Computed values

When TlDyTe2 [R-3m] is calculated with r²SCAN+rVV10, the isochoric specific heat at 298 K is 0.158 J/(g K).
When AgC3N2H6S [P-1, No. 2] is calculated with r²SCAN+rVV10, the isochoric specific heat at 298 K is 0.685 J/(g K).
We ran r²SCAN+rVV10 on TlLuTe2 [R-3m, No. 166] and found that its isochoric specific heat at 298 K is 0.155 J/(g K).
We ran DFT (r2SCAN) on Cs2LiVO4 [Cmc2_1, No. 36] and found that its isochoric specific heat at 298 K is 0.406 J/(g K).
We ran DFT (r2SCAN) on Ba2Y3Si2O8F5 [Pba2, No. 32] and found that its isochoric specific heat at 298 K is 0.470 J/(g K).
We ran DFT (r2SCAN) on magnesium orthovanadate [Cmce, No. 64] and found that its isochoric specific heat at 298 K is 0.763 J/(g K).
When Hg2Mn3O8 [C2/m, No. 12] is calculated with r²SCAN+U, the isochoric specific heat at 298 K is 0.350 J/(g K).
When K2GdF5 [Pnma, No. 62] is calculated with DFT (r2SCAN), the isochoric specific heat at 298 K is 0.548 J/(g K).
When BaCo4Sb2O12 [I4/m, No. 87] is calculated with r²SCAN+U, the isochoric specific heat at 298 K is 0.408 J/(g K).
When strontium pyroniobate [C2/m, No. 12] is calculated with DFT (r2SCAN), the isochoric specific heat at 298 K is 0.453 J/(g K).
When ScP3O9 [Cc] is calculated with DFT (r2SCAN), the isochoric specific heat at 298 K is 0.713 J/(g K).
We ran r²SCAN+rVV10 on C6H10EuN3O11P2 [C2/c, No. 15] and found that its isochoric specific heat at 298 K is 0.723 J/(g K).
When Zn2CoTeO6 [C2/c, No. 15] is calculated with r²SCAN+U, the isochoric specific heat at 298 K is 0.457 J/(g K).
When Pb15TiO17 [Pmm2, No. 25] is calculated with r²SCAN+rVV10, the isochoric specific heat at 298 K is 0.209 J/(g K).
We ran DFT (r2SCAN) on Cu2InGaS4 [I-4, No. 82] and found that its isochoric specific heat at 298 K is 0.412 J/(g K).
We ran r²SCAN+rVV10 on K6InTe4Cl [P6_3mc, No. 186] and found that its isochoric specific heat at 298 K is 0.327 J/(g K).
We ran DFT (r2SCAN) on MgBeSi2As4 [I-4, No. 82] and found that its isochoric specific heat at 298 K is 0.440 J/(g K).
We ran DFT (r2SCAN) on CdGa4As4Se [R3m, No. 160] and found that its isochoric specific heat at 298 K is 0.304 J/(g K).
We ran DFT (r2SCAN) on Sm2O3 [Ia-3] and found that its isochoric specific heat at 298 K is 0.297 J/(g K).
We ran DFT (r2SCAN) on Gd2Ti4O11 [C2/c, No. 15] and found that its isochoric specific heat at 298 K is 0.466 J/(g K).
When CuCd2InS4 [I-42m, No. 121] is calculated with DFT (r2SCAN), the isochoric specific heat at 298 K is 0.347 J/(g K).
We ran DFT (r2SCAN) on MgPdO3 [R3c, No. 161] and found that its isochoric specific heat at 298 K is 0.503 J/(g K).
We ran DFT (r2SCAN) on HfGeO4 [I41/a] and found that its isochoric specific heat at 298 K is 0.338 J/(g K).
When TaMnCoAl [F-43m, No. 216] is calculated with DFT (r2SCAN), the isochoric specific heat at 298 K is 0.273 J/(g K).
When Sc2TeSe2 [Immm, No. 71] is calculated with r²SCAN+rVV10, the isochoric specific heat at 298 K is 0.315 J/(g K).
We ran r²SCAN+U+rVV10 on CoMn5O12 [C2/m, No. 12] and found that its isochoric specific heat at 298 K is 0.578 J/(g K).
When C2H8B2F6LiNO [Cmcm, No. 63] is calculated with r²SCAN+rVV10, the isochoric specific heat at 298 K is 1.23 J/(g K).
We ran r²SCAN+U on CaNi(CO3)2 [R-3, No. 148] and found that its isochoric specific heat at 298 K is 0.708 J/(g K).
We ran DFT (r2SCAN) on BaBi2Al4O12 [I4/m] and found that its isochoric specific heat at 298 K is 0.397 J/(g K).
When CsPd2F5 [Imma, No. 74] is calculated with DFT (r2SCAN), the isochoric specific heat at 298 K is 0.398 J/(g K).
When LaOI [P4/nmm] is calculated with r²SCAN+rVV10, the isochoric specific heat at 298 K is 0.241 J/(g K).
We ran DFT (r2SCAN) on RuSbO4 [P2_1/c, No. 14] and found that its isochoric specific heat at 298 K is 0.379 J/(g K).